Calculated properties

At the r2SCAN+rVV10 level, the cubic SrF2(111)/tetragonal LaOBr(001) interface shows a work of separation of 0.194 J/m², a minimum atom–atom distance between film and substrate of 3.01 Å and an interface dipole Δ of 0.0199 eV.
At the r2SCAN+rVV10 with HSE06 band edges level, a film of rock-salt LiF(100) on cubic SnF3(100) shows a valence band lineup (LiF measured from SnF3) of -2.86 eV and a conduction band lineup (LiF measured from SnF3) of 5.02 eV.
According to r2SCAN+rVV10 with HSE06 band edges, rock-salt LaBi(100)/rock-salt MgO(100) (remark: this method failed a lab check: a barrier's change between two metals on one substrate) has an electron Schottky barrier of 3.36 eV and a hole Schottky barrier of 3.33 eV.
According to r2SCAN+rVV10, Fm-3m Cu(100) on P4/mmm FePd(001) has a work of separation of 3.84 J/m², a minimum atom–atom distance between film and substrate of 2.41 Å and a CPD of 0.322 eV.
At the HSE06 with spin–orbit coupling level, a Ge/ZnMgS (25% Zn) heterostructure, coherently strained to (110)-oriented GaAs (remark: this method failed a lab check: barrier for electrons) shows a conduction band lineup (Zn0.25Mg0.75S measured from Ge) of 0.292 eV.
According to r2SCAN, the orthorhombic Sc3P(101) surface (Pnma, no. 62) has an E_surf of 1.50 J/m².
According to r2SCAN+rVV10, the cubic ThN(100)/cubic CaSe(100) interface (remark: this method failed a lab check: work of separation) has a work of separation of 0.749 J/m².
According to a dielectric-dependent hybrid with spin–orbit coupling, a β-(In0.125Ga0.875)2O3/β-Al0.25In0.25Ga1.5O3 heterostructure, coherently strained to (010)-oriented β-(In0.125Ga0.875)2O3 has a conduction band lineup (β-Al0.25In0.25Ga1.5O3 measured from β-(In0.125Ga0.875)2O3) of 0.198 eV, a calculated energy gap of β-(In0.125Ga0.875)2O3 of 4.75 eV and a calculated energy gap of β-Al0.25In0.25Ga1.5O3 of 4.90 eV.
According to r2SCAN+rVV10, Fm-3m TiN(100) on P63/mmc Li3P(0001) (remark: this method failed a lab check: work of separation) has a work of separation of 0.873 J/m².
According to r2SCAN+rVV10, the hexagonal MgB2(10-11)/cubic CaO(100) interface (remark: this method failed a lab check: work of separation) has a work of separation of 0.745 J/m².
According to a dielectric-dependent hybrid with spin–orbit coupling, a PbTiO3/CaSnO3 heterostructure, coherently strained to (001)-oriented Ba0.5Pb0.5TiO3 (remark: this method failed a lab check: barrier for electrons) has a conduction band lineup (CaSnO3 measured from PbTiO3) of 0.698 eV.
At the r2SCAN+rVV10 level, Mo(110)/HfN(001) shows a work of separation of 3.69 J/m², an interfacial work of adhesion (bounded above by 2γ of the metal) of 3.69 J/m², a wetting angle of 84.6 deg and an equilibrium interface separation d_eq of 2.32 Å.
At the r2SCAN+rVV10 level, Fm-3m NaBr(110) on I4/mmm KAgO(110) shows a work of separation of 0.292 J/m², a minimum atom–atom distance between film and substrate of 2.28 Å and an interface dipole Δ of 0.970 eV.
At the r2SCAN+rVV10 level, Fm-3m KH(100) on P213 ZrOS(100) shows a work of separation of 1.20 J/m², a minimum atom–atom distance between film and substrate of 1.88 Å and an interface dipole Δ of -2.75 eV.
According to r2SCAN+rVV10 with HSE06 band edges, hexagonal Ti(10-10)/cubic CoO(100) (remark: this method failed a lab check: a barrier's change between two metals on one substrate) has an electron Schottky barrier of 2.07 eV and a hole Schottky barrier of 1.54 eV.
According to HSE06 with spin–orbit coupling, an In0.125Al0.75Ga0.125N/AlN heterostructure, coherently strained to (0001)-oriented AlN (remark: this method failed a lab check: barrier for holes) has a valence band lineup (In0.125Al0.75Ga0.125N measured from AlN) of 0.480 eV.
According to r2SCAN+rVV10, the rhombohedral AlF3(01-12)/tetragonal MgF2(100) interface has a work of separation of 1.26 J/m², a minimum atom–atom distance between film and substrate of 1.78 Å and an interface dipole Δ of 1.96 eV.
According to r2SCAN+rVV10, P-4m2 InGaP2(100) [zincblende (110)] on Fd-3m ZnAl2S4(110) has a work of separation of 0.653 J/m², a minimum atom–atom distance between film and substrate of 2.34 Å and an interface dipole Δ of -0.0347 eV.
At the r2SCAN+rVV10 level, orthorhombic ordered In0.5Ga0.5N (Pna21, no. 33) shows a D_calc of 6.68 g cm⁻³, an energy above the lowest-energy combination of other phases of 14 meV atom⁻¹ and a cohesive energy of the solid of 4.24 eV atom⁻¹.
According to r2SCAN+rVV10, the rhombohedral KLaO2(10-14)/cubic BaF2(110) interface, fit 3 has a work of separation of 0.478 J/m², a minimum atom–atom distance between film and substrate of 2.73 Å and an interface dipole Δ of 0.0498 eV.
At the r2SCAN+rVV10 with HSE06 band edges level, P63/mmc Sc2O2S(0001) on 4H SiC(10-10), fit 3 shows a valence band lineup (Sc2O2S measured from SiC) of -0.713 eV and a conduction band lineup (Sc2O2S measured from SiC) of -0.612 eV.
At the r2SCAN+rVV10 level, F-43m AlP(110) on F-43m BN(110) shows a work of separation of 0.526 J/m², a minimum atom–atom distance between film and substrate of 2.00 Å and an interface dipole Δ of -0.175 eV.
At the r2SCAN+rVV10 with HSE06 band edges level, Pnnm RuP2(101) on Pa-3 RuS2(100) shows a valence band lineup (RuP2 measured from RuS2) of 0.701 eV and a conduction band lineup (RuP2 measured from RuS2) of -0.00180 eV.
At the r2SCAN+rVV10 with HSE06 band edges level, I41/amd YSi2(001) on P21/c HfO2(111) (remark: this method failed a lab check: a barrier's change between two metals on one substrate) shows an electron Schottky barrier of 1.49 eV and a hole Schottky barrier of 4.17 eV.